We ran r2SCAN meta-GGA on the (10-10) surface of YPt2Sn (P63/mmc) (11.7 Å film) and found that its E<sub>surf</sub> is 1.7 J/m².
When Ag substituting for Au (4-fold site) in La2IrAu3Al4 (C222) (1 in 9) is calculated with SOGGA, the near-Fermi-level density of states (DOS, window half-width ≈ 0.4 eV) is 0.582 states/eV per atom.
When neutral V<sub>K</sub> in KNa<sub>2</sub>PO<sub>3</sub>S (Cm, no. 8) (32-site supercell) is calculated with r2SCAN meta-GGA, the cell spin magnetic moment is 1 μ_B and the maximum atom-resolved spin moment is 0.144 μ_B.
When PtPd2Ni5 (Pmm2) is calculated with r²SCAN+rVV10, the near-Fermi-level density of states (DOS, window half-width ≈ 0.4 eV) is 1.131 states/eV per atom, the spin polarization around the Fermi energy is -72.07 % and the maximum atom-resolved spin moment is 0.934 μ_B.
When Ta substituting for Hf (14-fold site) in Hf4O (C2/c) (1 in 24) is calculated with BEEF-vdW, the near-Fermi-level density of states (DOS, window half-width ≈ 0.4 eV) is 0.615 states/eV per atom.
When In<sub>Mg</sub> (20-fold site) in Mg-Ni compound MgNi<sub>3</sub> (C2/m, no. 12) (sublattice concentration 1/9) is calculated with PBEsol+DMFT, the largest long-lived d-shell local moment in the paramagnetic state is 0.210 μ_B and the largest unscreened (instantaneous) d-shell local moment is 0.992 μ_B.
We ran optPBE-vdW on neutral Cu<sub>i</sub> in K<sub>2</sub>AcLaS<sub>4</sub> (potassium actinium lanthanum sulfide) (P2/m, no. 10) (32-site supercell) and found that its theoretical maximum gap around the Fermi energy is 2.360 eV and its theoretical energy separation between the highest filled and lowest empty states is 0.000 eV.
When a slab cut parallel to the (101) plane of Pt-Au compound Pt<sub>4</sub>Au (roughly 10 Å in thickness, corresponding to a {531} face of the cubic parent) is calculated with HSE06 hybrid DFT, the theoretical energy gap is 0.0 eV.
When the (001) surface plane of Ti-Ni-Al compound TiNiAl<sub>2</sub> (Cmcm, no. 63) (t<sub>film</sub> = 15.6 Å) is calculated with mBEEF, the work function Φ is 4.2 eV.
When the (11-20) surface of In3Ga2PSb4 (R3m) (8.8 Å film) is calculated with HSEsol, the theoretical energy gap is 1.3 eV.
We ran r2SCAN meta-GGA on neutral V<sub>Sb</sub> (4-fold site) in Sr<sub>2</sub>MgPd<sub>4</sub>Sb<sub>3</sub> (strontium magnesium palladium antimonide) (P-4m2, no. 115) (30-site supercell) (remark: doubtful: the cell's symmetry or starting geometry may have kept it from a lower structure) and found that its near-Fermi-level density of states (DOS, window half-width ≈ 0.4 eV) is 0.488 states/eV per atom.
When neutral V<sub>Ti</sub> (next to 4 Cu and 8 Ti) in Ti-Cu compound Ti<sub>3</sub>Cu (P4/mmm, no. 123) (32-site supercell) is calculated with DFT (PBEsol) (remark: doubtful: the average over energy may be far from the value at the Fermi level itself, and can even change the other way), the near-Fermi-level density of states (DOS, window half-width ≈ 0.4 eV) is 1.031 states/eV per atom.
When Mo<sub>6</sub>GaSi (molybdenum gallium silicide) (Pm-3, no. 200) is calculated with HISS, the near-Fermi-level density of states (DOS, window half-width ≈ 0.4 eV) is 0.373 states/eV per atom.
When neutral V<sub>N</sub> (site 2 of 2) in Ti<sub>8</sub>C<sub>2</sub>N<sub>3</sub> (C2/m, no. 12) (relative to the pure elements, supercell of 26 atoms) is calculated with DFT (PBEsol), the E<sub>form</sub> is 4.9 eV.
When the Ti-Co-Ru-Al compound Ti<sub>6</sub>CoRu<sub>7</sub>Al<sub>2</sub> (C2, no. 5) is calculated with HSE06 hybrid DFT, the near-Fermi-level density of states (DOS, window half-width ≈ 0.4 eV) is 0.187 states/eV per atom.
We ran WC on the Ba-Pt-Pd-In compound BaPtPdIn<sub>2</sub> (P4/nmm, no. 129) (remark: doubtful) and found that its near-Fermi-level density of states (DOS, window half-width ≈ 0.2 eV) is 0.625 states/eV per atom.
When a slab cut parallel to the (010) plane of dicesium selenide (ca. 10 Å thick) is calculated with HSEsol, the theoretical minimum direct energy gap is 2.551 eV.
When the (10-10) surface plane of PdNiGe (palladium nickel germanide) (P-62m, no. 189) (t<sub>film</sub> = 10.8 Å) is calculated with r²SCAN+rVV10, the work function Φ is 4.7 eV.
When the Mo-Rh-Co-Ni compound Mo<sub>4</sub>Rh<sub>8</sub>Co<sub>3</sub>Ni (Cm, no. 8) is calculated with DFT (PBEsol), the near-Fermi-level density of states (DOS, window half-width ≈ 0.4 eV) is 0.839 states/eV per atom, the spin polarization around the Fermi energy is -2.66 %, the maximum atom-resolved spin moment is 0.741 μ_B and the enthalpy of mixing ΔH<sub>mix</sub> from the Amm2 end members MoRh<sub>2</sub>Co and MoRh<sub>2</sub>Ni is 1.211 meV atom⁻¹.
When Bi<sub>Sb</sub> (4-fold site) in Ba<sub>3</sub>Mg<sub>2</sub>Cu<sub>2</sub>Sb<sub>4</sub> (barium magnesium copper antimonide) (P-3m1, no. 164) (sublattice concentration 1/16) is calculated with r2SCAN meta-GGA, the cell parameter a is 4.686 angstrom, the cell parameter along the c axis is 17.76 angstrom, the average bond length at the dopant site (4 nearest neighbors) is 2.912 angstrom and the change in average atomic volume is 0.275 %.
We ran WC on a (100) film of WRh2Cu (about 8 Å thick ({110} on the underlying tetragonal axes), with Ag for the outermost Cu) and found that its work function Φ is 4.9 eV.
When neutral Xe<sub>i</sub> in tetragonal germanium disulphide (I-42d, no. 122) (Ge-rich case, periodic cell with 30 atoms) is calculated with DFT (PBEsol), the E<sub>form</sub> is 2.9 eV.
When Au<sub>Ag</sub> (site 2 of 5) in Sr-La-Ag compound SrLaAg<sub>10</sub> (Pmmm, no. 47) (sublattice concentration 1/20) is calculated with DFT (PBEsol), the near-Fermi-level density of states (DOS, window half-width ≈ 0.4 eV) is 0.496 states/eV per atom.
When the (10-11) discandium carbide surface (R-3m, no. 166) (t<sub>film</sub> = 14.1 Å) is calculated with DFT-LDA, the theoretical energy gap is 0.0 eV.